Simulation summary

[HSE06 ΔSCF on r²SCAN+rVV10 geometries] (101) surface of α-cristobalite SiO2 with a single-silanol density of 4.9 nm⁻², C atom (bonded to 3 H and Al; one of 5 alike) of intact adsorbed Al2Me6, surface concentration Γ = 0.61 nm⁻² (remark: not checked against measurements; partly dissociated, with a bond stretched by over 18%): core-level C 1s binding-energy shift (relative to C bonded to 3 H and Al in gaseous Al2Me6) = -0.54 eV